Calculated properties

With harmonic phonons in HSE06 (as a correction to r2SCAN's), we obtain for CdSnAsP [#9] (element: Sn) a HSE06-calculated single-axis √⟨u²⟩ of Sn at T = 0 K of 0.0386 angstrom and a HSE06-calculated single-axis √⟨u²⟩ of Sn at T = 298 K of 0.098 angstrom.